DFT results

A magnesium-for-tellurium substitution (Mg<sub>Te</sub>) (6-fold site) in Te<sub>4</sub>O<sub>9</sub> (R-3, #148) (1 in 8) was studied in PBEsol+SOC (remark: doubtful: the moment doesn't fit the electron count, so bands are partly filled on this k-mesh), where its total spin magnetic moment of the cell equals 2.527 μB, its maximum atom-resolved spin moment equals 0.210 μB and its largest magnitude of the atomic orbital moment μ<sub>L</sub> equals 0.002 μB. Within HSE12s, RhNiF<sub>6</sub>(10-10) (R-3, #148) (4.3 Å film) is found to have a maximum atom-resolved spin moment of 1.830 μB. Within rev-vdW-DF2, the (11-20) surface of HfTa3C2As2 (P3m1) (5.0 Å film) is found to have a work function φ of 4.45 eV. A platinum-for-palladium substitution (Pt<sub>Pd</sub>) in Pd<sub>6</sub>S (P-31c, #163) (1 in 36) was studied in r2SCAN, where its lattice parameter along the a axis equals 5.088 Å, its c lattice constant equals 9.576 Å, its avg. dopant–NN distance equals 2.228 Å and its change in average atomic volume equals 0.048 %. Ni substituting for Fe in FeSi (Pm-3m) (1 in 16) was studied in r2SCAN, where its lattice parameter along the a axis equals 2.734 Å, its avg. dopant–NN distance (8 neighbors) equals 2.390 Å and its change in average atomic volume equals 0.727 %. Within r2SCAN+D3(BJ), a sulfur-for-arsenic substitution (S<sub>As</sub>) (site 1 of 4) in AlGa<sub>2</sub>BAs<sub>4</sub> (Cm, #8) (1 in 36) (remark: doubtful) is found to have a substitution energy of -0.16 eV. Within PBEsol+SOC, a carbon-for-oxygen substitution (C<sub>O</sub>) in cubic antiperovskite Ca<sub>3</sub>GeO (25% C) (remark: doubtful: the moment doesn't fit the electron count, so bands are partly filled on this k-mesh) is found to have a total spin magnetic moment of the cell of 0.862 μB, a maximum atom-resolved spin moment of 0.208 μB and a largest magnitude of the atomic orbital moment μ<sub>L</sub> of 0.003 μB. Within PBEsol, CaRuPd2Ga4 (R-3m) is found to have a N(E) within ~0.4 eV of E<sub>F</sub> of 0.398 states/eV per atom. Sn<sub>2</sub>ZnBeAs<sub>4</sub> (I-4, #82) was studied in PBEsol+D3(BJ), where its computed minimum direct energy gap equals 0.359 eV. PtS<sub>2</sub>Cl<sub>2</sub> (C2/m, #12) was studied in SevenNet-l3i5+D3(BJ) (machine-learned potential) (remark: doubtful: it relaxed to a cell whose proportions differ from the given one's by over 8%; without LO-TO splitting), where its highest optical phonon frequency at Γ equals 461 cm⁻¹. Within HSE06, Ga substituting for Si in YRe4Si2 (P42/mnm) (1 in 8) is found to have a N(E) within ~0.4 eV of E<sub>F</sub> of 0.328 states/eV per atom. As substituting for Pb in Ba4ScPb3O12 (Im-3m) (1 in 6) was studied in r2SCAN, where its substitution energy equals -3.09 eV. Within SCAN0, GaHg<sub>2</sub>CuSe<sub>4</sub> (Fmm2, #42) is found to have a computed band gap of 1.20 eV. A neutral Ni-on-Ge antisite in SrNiSn2Ge (I4mm) (25-atom cell, from the pure elements) was studied in LDA (remark: doubtful: it includes the strain energy of another functional's geometry), where its formation enthalpy equals 1.20 eV. In the lab, Cu0.2Au0.8 (alloy) shows a mean surface energy of 1.14 J/m² (1123 K). CuAu<sub>4</sub>(110) (I4/mmm, #139) (8.1 Å film) was studied in r2SCAN+D4, where its surface energy equals 1.40 J m-2. Within PET-OMAD-S (machine-learned potential), a neutral zinc monovacancy (V<sub>Zn</sub>) (next to 7 Pt, 1 Rh and 4 Zn) in Zn<sub>6</sub>Pt<sub>5</sub>Rh (P2/m, #10) (24-atom cell, from the pure elements) is found to have a formation enthalpy of 2.24 eV.